{"formula": "SnGeO4 (010)", "sg": "No. 65", "case": "t_film = 9.8 Å", "xc": "GGA-PBE", "electron affinity [eV]": 6.51}
{"formula": "P", "case": "Sb substituting for P in a sheet, 5.56% Sb", "xc": "r2SCAN meta-GGA", "remark": "doubtful", "electron affinity [eV]": 4.44}
{"formula": "ThPdSn (110)", "sg": "No. 216", "case": "t_film = 9.5 Å", "xc": "HSE06 hybrid DFT", "electron affinity [eV]": 3.20}
{"formula": "LaTaO4 (100)", "sg": "No. 119", "case": "t_film = 4.0 Å", "xc": "r2SCAN meta-GGA", "electron affinity [eV]": 2.22}
{"formula": "Cd4S3Se (11-20)", "sg": "No. 156", "case": "t_film = 4.2 Å", "xc": "GGA-PBE", "electron affinity [eV]": 3.81}
{"formula": "Ge4Se3S", "case": "sheet", "xc": "GGA-PBE", "electron affinity [eV]": 3.38}
{"formula": "ZrO2", "sg": "Pca21", "case": "(100) surface, 7.9 Å film", "xc": "GGA-PBE", "electron affinity [eV]": 3.57, "experiment": "ZrO2 (phase not stated): electron affinity 2.4 eV"}
{"formula": "wurtzite GaAs (11-20)", "sg": "No. 186", "case": "t_film = 12.0 Å", "xc": "PBE+D3", "electron affinity [eV]": 3.70, "experiment": "GaAs (F-43m): electron affinity 4.07 eV (300 K)"}